DFT results

Crystal, Space group, Method, Remark, Energy of mixing from BeH2 and BeF2 in the I-42d structure [meV/atom]
BeFH, "I212121, #24", LDA, doubtful: it includes the strain energy of another functional's geometry, 50.64